Crystal; Symmetry; Case; Functional; Remark; Result
Ni2Cu5Al; #55; neutral vacancy on the Ni sublattice, 32-atom supercell, elemental reference states; HSE; doubtful: it includes the strain energy of another functional's geometry; formation enthalpy 1.3 eV
YZnPS; #166; 2D form, 2-layer stack; HSE06+D3; -; calculated energy gap 1.9 eV
Y3TiFe8; #8; Al substituting for Fe (site 2 of 4), 1-in-24 replacement; PET-OMat-S (machine-learned potential); -; substitutional energy -0.6 eV
Sr3P2; #164; (10-10) surface plane, 8.8-Å-thick slab; GGA-PBEsol; -; surface energy σ 1.1 J m-2
Mo3B2; #127; Ge substituting for Mo (6-fold site), 16.7% Ge doping; HSE03; -; electronic density of states near the Fermi level (within about 0.4 eV) 0.394 states/eV per atom
Ga2O3; #160; Si substituting for Ga (5-fold site), 1-in-14 replacement; r²SCAN; -; "lattice constant a 3.153 Å; lattice parameter c 17.76 Å; doped-site bond distance d_avg, averaged over the 5 nearest neighbours 1.741 Å; ΔV/V (per-atom volumes) -0.632 %"
HfZr2S6; #148; 2D form, 2-layer stack; optB88-vdW; -; CBM depth below vacuum 5.5 eV
V7Sn; #139; -; HSE12s; -; calculated energy gap 0.0 eV
Fe5O8; #12; -; GGA-PBEsol; -; mean atomic volume 9 Å^3/atom
CsCuBr3; #139; neutral vacancy on the Br sublattice (site 2 of 2), cell size N_atoms = 30; PBEsol+DMFT; -; "largest long-lived d-shell local moment in the paramagnetic state 0.049 Bohr magnetons; largest unscreened (instantaneous) d-shell local moment 0.358 Bohr magnetons"
TaNbC2; #160; -; GGA-PBEsol; -; electronic density of states near the Fermi level (within about 0.4 eV) 0.139 states/eV per atom
Co3Ni3Cu; #160; -; r²SCAN; -; formation energy per atom 0.0 eV per atom
LaZnGa3; #107; -; GGA-PBEsol; -; electronic density of states near the Fermi level (within about 0.4 eV) 0.269 states/eV per atom
YSc3In2N6; #164; neutral vacancy on the N sublattice (next to 3 In and 3 Sc), 36-atom supercell, elemental reference states; r²SCAN; -; formation enthalpy 2.6 eV
NiAu2In; #123; neutral In-on-Ni antisite, cell size N_atoms = 32; optPBE-vdW; -; electronic density of states near the Fermi level (within about 0.4 eV) 0.484 states/eV per atom
NiGaO3; #148; -; r²SCAN; -; mean atomic volume 9 Å^3/atom